Computed values

Formula  Symmetry  System  Theory  Remark  Volume in LDA [Å³ per atom]  Formation energy in LDA [eV per atom]
lithium dysprosium sulfide Li5DyS4  #166  compare: mixture  LDA  4f levels left out  16.71  -1.585